Computed values

- CsRbPd2Te4 [C2221], temperature: 400: Boltzmann equation in r2SCAN+rVV10 average κL at 400 K (BTE, r2SCAN) 0.24 W m⁻¹ K⁻¹, minimum principal component of κph(400 K) from the BTE at the r²SCAN level 0.18 W m⁻¹ K⁻¹, ratio of largest to smallest principal lattice thermal conductivity at 400 K from the phonon Boltzmann equation at the r²SCAN level 1.59, mean relative phonon linewidth at 400 K (BTE, r2SCAN) 7.3 %, relative coherence contribution to the lattice thermal conductivity at 400 K (BTE, r2SCAN) 50 %